Calculated properties

Formula, Space group, System, Method, "Minimum of the magnetic-ion character at the VBM and at the CBM (DMFT, 0 if gapless or if the gap is set by a wide band) [%]"
Ga3Co7, C2/m, "double counting: fixed, kelvin: 600", r2SCAN+DMFT at 600 K with a fixed double counting, 0.00
GaIrNi, C2/m, "double counting: fixed, kelvin: 600", r2SCAN+DMFT at 600 K with a fixed double counting, 0.00